1. Ti3Sb on top of F-terminated diamond (110): r2SCAN with HSE06 band edges (remark: this method failed its lab check) electron barrier 0.39 eV, hole barrier 4.90 eV
2. cubic ZnSe (110)/tetragonal CuAlSe2 (110) interface: r2SCAN+rVV10 valence offset (film less substrate) -0.83 eV